DFT-PBEsol predicts that the (010) surface of PtNiGeSi in P21/m (3.6 Å film) (remark: doubtful: it includes the strain energy of another functional's geometry) has an E_surf of 1.3 J m⁻².